Calculated properties

Compound	Symmetry	Method	Band centre from the valence band top (filled shells, S 3p) [eV]
tetragonal Rb₂SrU₂S₇	I4/mmm, tetragonal	r2SCAN+rVV10	-1.96